First-principles data

anatase TiO2 in I41/amd, N on O's site next to Y on Ti's site, in its lowest form at each charge
functional: hybrid DFT (HSE06)
remark: the supercell may bias an open shell's anisotropy; not checked against measurements
change in defect formation energy at -1.5% volumetric strain under hydrostatic deformation, charge state +1, Fermi level at the VBM: 402 meV
formation energy at -2% (001) biaxial strain relative to the unstrained crystal, charge state +1, Fermi level at the valence band maximum: 267 meV
ΔE_form (-1% strain, uniaxial stress ∥ [100], q = +1, E_F at VBM, most stable orientation): 38 meV